DFT results

When the (0001) facet of AmCl3 (americium trichloride) (P6_3/m) (film 8.2 angstroms in thickness) is calculated with TASK, the CBM depth below vacuum is 6.31 eV. When a Ta_V center in ZrV2B2 (I4/mmm) (1 out of 10) is calculated with PET-MAD-S 1.6 (machine-learned potential), the ΔE_sub is 0.62 eV. When CuCdGaS3 (Cm) is calculated with PBEsol, the compression modulus is 76 GPa. We ran r2SCAN on a neutral V_Co center in Ba2Cu2CoO2S2 (I4/mmm) (36-atom cell, μ_i = μ_i(pure element)) and found that its formation enthalpy is -0.37 eV. When a neutral N_i center in Zr10In3Bi3 (P-62m) (32-atom cell, μ_i = μ_i(pure element)) is calculated with PET-OMat-S (machine-learned potential), the formation enthalpy is -3.78 eV. We ran OFR2 on a film with its surfaces parallel to the (110) planes of Nb5Pd4As4 (slab thickness of about 7 Å) and found that its density of states within about 0.2 eV of the Fermi energy is 0.456 states/eV per atom. When the (010) facet of Sr3Al2Ge2 (Immm) (film 4.8 angstroms in thickness) is calculated with PBEsol, the density of states within about 0.2 eV of the Fermi energy is 1.002 states/eV per atom. When the (101) surface of TaSn2 (I4/mcm) (8.6 Å film) is calculated with MS-PBEl, the work function is 4.24 eV. We ran PBEsol on the (001) facet of YGeBi (Cmcm) (film 12.4 angstroms in thickness) and found that its surface energy σ is 0.78 J m-2. When Cr substituting for B in chalcopyrite CuBSe2 (I-42d) (1 in 10) is calculated with DD-PBE0, the calculated largest gap near E_F is 1.130 eV, the calculated ε(lowest unoccupied) − ε(highest occupied) is 0.362 eV, the net spin magnetic moment per cell is 3 μ_B and the largest local spin magnetic moment μ_spin is 3.040 μ_B. When A15 Nb3Au is calculated with PBEsol, the density of states within about 0.4 eV of the Fermi energy is 1.162 states/eV per atom. When a neutral Te_Sc center (next to 3 As and 3 Te) in Sc3As2Te (P6_3/mmc) (calculated in a cell of 48 atoms) is calculated with TM, the density of states within about 0.4 eV of the Fermi energy is 0.330 states/eV per atom. We ran PBEsol on a C_O center (next to 3 Al) in CaTi2O4-type magnesium aluminium oxide (x_C = 6.25%) and found that its net spin magnetic moment per cell is 2 μ_B. When a neutral Se_Pt center (site 1 of 3) in PtSe (P4_2/m) (calculated in a cell of 32 atoms) is calculated with PBEsol, the calculated ε(lowest unoccupied) − ε(highest occupied) is 0.000 eV. When the (100) surface of MgIrP (Pnma) (9.5 Å film) is calculated with PBEsol, the work function is 4.49 eV. We ran HSE06 on Ti4CSb2 (I4/mmm) and found that its density of states within about 0.2 eV of the Fermi energy is 0.641 states/eV per atom. We ran HSE12s on a Cl_F center (next to 1 Au) in CuAuF5 (C2/c) (1 out of 20) and found that its calculated largest gap near E_F is 3.476 eV, its calculated ε(lowest unoccupied) − ε(highest occupied) is 3.476 eV, its net spin magnetic moment per cell is 4 μ_B and its largest local spin magnetic moment μ_spin is 0.880 μ_B. When a neutral V_In center (6-fold site) in ordered Cd0.5Zn0.5In2O4 (C2/m) (calculated in a cell of 28 atoms) is calculated with r2SCAN, the net spin magnetic moment per cell is 3 μ_B and the largest local spin magnetic moment μ_spin is 0.460 μ_B. We ran HLE16 on Ca3Sn2PbHg3O6Cl6 (Cm) and found that its direction-averaged hole mass m_h (harmonic mean) is 1.887 m_e. We ran HISS on the (101) surface of YHf4Ru5 (P4/mmm) (12.7 Å film) (remark: doubtful: it includes the strain energy of another functional's geometry) and found that its surface energy σ is 2.83 J m-2. We ran AM05 on a Sb_Sn center in IrSn2 (Fm-3m) (1 out of 16) and found that its density of states within about 0.4 eV of the Fermi energy is 0.431 states/eV per atom. We ran r2SCAN+SOC on the (11-20) facet of Sc2BiS (R-3m) (film 5.7 angstroms in thickness) and found that its surface energy σ is 0.91 J m-2. When the (11-20) facet of CsEuS2 (R-3m) (film 8.3 angstroms in thickness) is calculated with PBEsol, the ionisation energy is 3.98 eV. When CaCu4Zn2 (I4/mmm) is calculated with r2SCAN, the volume is 14.6 Å³/atom.